Computed values

| compound | system | theory | remark | mixing energy relative to isostructural Mo4Se5S3 and Ta4Se5S3 sheets [meV atom⁻¹] |
|---|---|---|---|---|
| TaMo3Se5S3 | two-dimensional structure | r²SCAN | doubtful: it includes the strain energy of another functional's geometry | 17.46 |
| Ta2Mo2Se5S3 | sheet | GGA-PBE | doubtful: it includes the strain energy of another functional's geometry | 8.926 |